| compound | space group | system | functional | remark | result | observed |
|---|---|---|---|---|---|---|
| ZrMo₂O₈ | P3̄m1, No. 164 | two-dimensional crystal, N = 2 layers | vdW-DF-cx | - | CBM depth below vacuum 5.7 eV | - |
| Si₂GeC | P4̄m2, No. 115 | - | DFT (LDA) | - | K_0 130 GPa | - |
| Pd | - | (001) film, about 10 Å thick, with Ir for the outermost Pd | DFT-PBEsol | - | mean density of states in a window of roughly ±0.2 eV centred on E_F 1.650 states/eV per atom | - |
| Al₅Ga₃PAs₇ | Cm, No. 8 | - | DFT (r2SCAN) | - | formation energy from the elements -0.6 eV per atom | - |
| Zn2SSe | R3m | - | rev-vdW-DF2 | doubtful: it includes the strain energy of another functional's geometry | formation energy from the elements -0.8 eV per atom | - |
| Sn₂GeSi | Cm, No. 8 | - | SevenNet-l3i5 (machine-learned potential) | - | atomic volume 28 Å³ per atom | - |
| Fe₃PtNi₂ | Cmmm, No. 65 | (100) facet, thickness t = 7.3 Å | SevenNet-0 (machine-learned potential) | - | surface energy 1.8 J m-2 | - |
| γ-CuI | - | (110) facet, thickness t = 4.2 Å | DFT-PBEsol | - | CBM depth below vacuum 2.7 eV | CuI (F-43m): electron affinity = 3 eV |
| Sc₄AlN₅ | Immm, No. 71 | (010) facet, thickness t = 6.6 Å | DFT (r2SCAN) | - | surface energy 1.3 J m-2 | - |
| AlPb₃ | Pm3̄m, No. 221 | - | PET-MAD-S 1.6 (machine-learned potential) | - | formation energy from the elements 0.2 eV per atom | - |
| SnSi₁₃ | R3, No. 146 | neutral Si vacancy (site 1 of 5), calculated in a cell of 42 atoms | rVV10 | doubtful | total spin moment per cell 0.090 Bohr magnetons | - |
| ScTaGe₄ | F222, No. 22 | (110) facet, thickness t = 6.7 Å | DFT-PBE | - | average nearest-neighbour interatomic distance 2.592 Å; film thickness (nucleus to nucleus) 6.299 Å; closest atom–atom distance 2.535 Å | - |
| TiWSi₄ | F222, No. 22 | (110) facet, thickness t = 4.1 Å | rev-vdW-DF2 | - | mean density of states in a window of roughly ±0.2 eV centred on E_F 0.607 states/eV per atom | - |
| GeO₂ | P4₃2₁2, No. 96 | (001) facet, thickness t = 7.3 Å | HSE06@PBE | - | ionization energy 9.5 eV | - |
| B20 CoSi | P2₁3, No. 198 | - | RPBE | doubtful: it includes the strain energy of another functional's geometry | formation energy from the elements -0.6 eV per atom | formation enthalpy = -100.4 kJ/mol (298 K) |
| SrGeMoO₆ | P312, No. 149 | (112̄0) facet, thickness t = 10.3 Å | HSE06@PBE | - | calculated E_g 4.1 eV | - |
| Cs3RbAu4 | Im-3m | - | DFT (r2SCAN) | - | volumetric mass density 6.925 g/cm³; average nearest-neighbour interatomic distance 3.673 Å; lattice parameter a 8.481 Å; average distance between Cs and its 8 nearest neighbours 3.673 Å; average distance between Rb and its 8 nearest neighbours 3.673 Å | - |
| WTiC₂ | R3̄m, No. 166 | - | DFT (r2SCAN) | doubtful: it includes the strain energy of another functional's geometry | formation energy from the elements -0.6 eV per atom | - |
| ScGaO₃ | C2/m, No. 12 | N substitutional on O (next to 1 Ga and 2 Sc), 16.7% N doping | r2SCANh | doubtful | calculated widest gap in the density of states around E_F 1.766 eV | - |
| α-NaFeO2-type SrHfN₂ | R3̄m, No. 166 | (112̄0) facet, thickness t = 4.9 Å | DFT (LDA) | - | ionization energy 2.9 eV | - |
| Lu₂Sc₃N₅ | Immm, No. 71 | - | DFT-PBE | - | formation energy from the elements -1.9 eV per atom | - |
| GeSiCSn | P3m1 | (11-20) surface, 3.7 Å film | PBE+D3 | - | ionization energy 4.7 eV | - |
| WMoC₂ | Pmm2, No. 25 | B substitutional on C (next to 2 Mo and 4 W), 1 of 16 replaced | DFT-PBEsol | - | mean density of states in a window of roughly ±0.4 eV centred on E_F 0.241 states/eV per atom | - |
| ScInAlN₃ | Imm2, No. 44 | (010) facet, thickness t = 4.5 Å | WC | - | calculated E_g 1.3 eV | - |